Simulation summary

| Compound | System | Functional | Remark | Energy of the solute at its most stable segregation site minus that on a substitutional site in bulk CuAl₂ [eV] |
|---|---|---|---|---|
| Mg substitution for Al at the (101)[010] symmetric tilt GB in CuAl₂ (θ phase) | one segregated atom for every 0.92 nm² of boundary | RPBE | not checked against measurements; a lower structure of the clean boundary exists | -0.28 |